DFT results

GaZr5HfSb2 [Amm2, No. 38], -3% (001) biaxial strain; HSE06; calculated band gap 0.00 eV
C6H4IN3 [Fdd2, No. 43]; r2SCAN+D3(BJ); bulk modulus 12 GPa
InSc2S [R-3m, No. 166], under uniaxial strain of +3% in the [1-100] direction; r2SCAN; density of states within about 0.2 eV of the Fermi level 0.484 states/eV per atom; mean Fermi velocity 4.001 10⁵ m/s; energy relative to the unstrained cell 5.348 meV/atom; uniaxial stress, positive in tension 2.720 GPa
GaCdSbS [R3m, No. 160], +3% (11-20) biaxial strain; r2SCANh; calculated band gap 0.52 eV